{"compound": "TiVCSi", "space_group": "P-3m1", "system": "-2.4% uniaxial strain along [0001]", "method": "PET-OMAD-S (machine-learned potential)", "strain energy E_s [meV/atom]": 5.831, "uniaxial stress σ (positive in tension) [GPa]": -6.463}
{"compound": "Hf2IrSi2", "space_group": "P4/mbm", "system": "under +1.5% shear between [100] and [001]", "method": "PET-OMat-S (machine-learned potential)", "strain energy E_s [meV/atom]": 1.252, "tangential stress [GPa]": 1.654}
{"compound": "CsKI2O6", "space_group": "Pm", "method": "HSE06+BSE", "electron–hole binding energy of the lowest direct excitonic state [eV]": 0.735, "photon energy of the first optically allowed exciton resonance [eV]": 3.475, "refractive index n at 589 nm with electron-hole interaction": 1.939}
{"compound": "L12 Ni3Sn", "space_group": "Pm-3m", "method": "SevenNet-l3i5 (machine-learned potential)", "longitudinal wave speed c_L in a polycrystal [km s⁻¹]": 5.051, "isotropic aggregate V_S [km s⁻¹]": 2.501, "elastic Debye temperature θ_D [K]": 356.1}